crystal  case  functional  remark  ¹¹⁵In C_Q [MHz]
a-InZnO (In:Zn = 5:1)  In atom (bonded to 6 O at 2.07 to 2.33 Å), no defects, quench #1  LAK on r2SCAN geometries  such values missed their lab check, which had only other elements; a learned potential made the glass  334